First-principles data

| formula | symmetry | system | method | remark | result |
|---|---|---|---|---|---|
| gas-phase dissociative ionization e⁻ + Ru(Me-amd)2 → Ru(Me-amd) + Me-amd⁺ (rearranged) + 2 e⁻ | - | Me-amd: N,N'-dimethylacetamidinato | r²SCAN-D4//ωB97X-D3(BJ) | not checked against measurements; a ground state's spin is unsure | reaction threshold energy from thermochemistry at 0 K 12.76 eV |
| HfSiO$_4$ | I4$_1$/amd | Hf-site vacancy (V$_{Hf}$), charge +2, spin 1, about C2 symmetry, nucleus: Si with 4 O at 1.62 to 1.63 Å, 3.38 Å from the atom with the most spin | r²SCAN on HSE06 geometries | the state is in doubt | net unpaired spin inside the atomic Voronoi polyhedron -0.001 electrons |
| Al$_5$Mo | R-3c | - | r²SCAN + defect scattering theory | not checked against measurements | Δρ$_0$ per at.% excess Al, Al_Mo antisite-compensated, dilute limit 68.3 μΩ cm |
| non-polar orthorhombic (Pbcn) HfO2 with uncompensated vacancies on 3.12% of the O sites | - | clamped to the polar phase's (001) plane at 0% biaxial strain, in its own lowest orientation, Hf32O62 cell | HSE06 on r²SCAN+rVV10 geometries | not checked against measurements | energy difference from the polar Pca2_1 film, E − E$_{film}$(Pca2_1) 36.7 meV per formula unit |
| near-interface O vacancy in HfO$_2$/Si(001) | - | 1.0 Å into the amorphous HfO2 from interface 2, the lower (001) face of Si against HfO2, at a site bonded to 1 Hf + 1 Si, Fermi level at the VBM of Si, against O2 molecules | HISS | one site in one model; not checked against measurements | E$_{form}$(q = +1) 5.20 eV; E$_{form}$(q = 0) 5.45 eV |
| N on O's site in amorphous In-Ga-Zn oxide (In:Ga:Zn = 1:2:1) | - | at an O site originally bonded to Zn at 1.99 Å, In at 2.16 Å, Ga at 2.18 Å, In at 2.23 Å | DFT-r2SCAN | a learned potential made the glass; not checked against measurements, and a related check on crystals missed; the RPA puts such levels lower in energy; one site in one model | (-1/+1) CTL below the CBM 1.06 eV |
| w-AlN:Y with Y at 33.3% of cation sites | - | (0001) film, -2% epitaxial strain, one Al$_{32}$Y$_{16}$N$_{48}$ SQS supercell | r²SCAN+rVV10 | not checked against measurements | ε$_⊥$^S (static, E ⊥ c) 10.35; ε$_{33}$^S (static) 12.60 |
| surface reaction NH$_3$_ads → NH$_2$_ads + H_ads on CoSi(100), Co/Si termination | - | - | r²SCAN+rVV10//rev-vdW-DF2 | the same calculation in rev-vdW-DF2 missed its lab check; the slab's lower magnetic state isn't used | activation energy (E$_a$) relative to the adsorbed reactant state 1.23 eV; transition-state level on the energy profile, with the gas-phase reactant as zero -0.15 eV |
| amorphous InGaZnO$_4$ with a low mass density of 5.53 g cm⁻³ | - | Zn atom (bonded to 5 O; 2.91 Å from the defect) at interstitial H (charge -1; as a hydroxyl; nearest metals Zn at 2.3 Å, In at 2.6 Å, Zn at 2.9 Å, In at 2.9 Å and Ga at 2.9 Å) | DFT-r2SCAN | such values missed their lab check; a learned potential made the glass; metals trap two of the electrons, and in HSE06 such forms are almost never as stable as charge +1 | ⁶⁷Zn quadrupolar coupling constant C_Q 8.5 MHz; quadrupolar asymmetry parameter η$_Q$ 0.54 |
| monoclinic (P21/c) Hf0.5Zr0.5O2 with Ta on 6.25% of the cation sites and N on 3.12% of the anion sites | - | stress-free, one quasi-random Hf15Zr15Ta2O62N2 cell | r²SCAN+rVV10 | - | effective coordination number of O 3.4; average length of bonds to O 2.130 Å; effective coordination number of N 3.7; average length of bonds to N 2.122 Å |
| gas-phase dissociation TeH(NMe2)⁻ (in loosely held pieces) → Te(NMe2) + H⁻ | - | - | ωB97M-V//ωB97X-D3(BJ) | not checked against measurements | D(0 K) 2.43 eV |
| xenon–cesium neutral-atom pair in isolation | - | head-on approach along the lowest potential curve found, at the stated c.m. energy | scalar-relativistic ωB97M-V | not checked against measurements | closest-approach distance at 1 eV 2.958 Å; closest-approach distance at 3 eV 2.601 Å; closest-approach distance at 10 eV 2.190 Å; closest-approach distance at 30 eV 1.808 Å; closest-approach distance at 100 eV 1.387 Å; closest-approach distance at 300 eV 1.050 Å |